DFT results

- glassy InGaZnO4, In atom (with a share of the trapped electrons; neighbours O at 2.15, 2.23, 2.31, 2.31 and 2.34 Å; nearest metal In at 2.81 Å; 2.98 Å from the defect) at interstitial H (charge -1; as a hydroxyl; nearest metals Zn at 2.2 Å, Zn at 2.3 Å, Ga at 2.4 Å, In at 2.7 Å and In at 3.0 Å): r²SCAN (remark: not checked against measurements; a learned potential made the glass; it may ionize in a larger cell; metals trap two of the electrons, and in HSE06 such forms are almost never as stable as charge +1; includes a lasting rearrangement of the glass; without the cell's charged background, about 0.2 eV higher per unit of positive charge; with the core hole its sign may differ) initial-state contribution to the In 1s binding energy shift from the average over In atoms in the defect-free film -0.08 eV, initial-state ΔBE(In 1s) vs. the same atom without the defect -0.04 eV